DFT results

At the rev-vdW-DF2//r2SCAN+rVV10 level, the etch step (*Ge)2SiF2 + HF(g) → (*Ge)SiF3 + *GeH (HF breaking the Si-Ge back bond; once the site has reacted with 1 F2; Ge in place of two of the site's Si neighbours) on Si(100)-(2×1), with one F on each dimer atom (1.18 nm² cell) (remark: not checked against measurements) shows a pre-reaction adsorption energy, negative for a bound state of -0.28 eV and a ΔE_rxn (separated reactants → product) of -0.97 eV.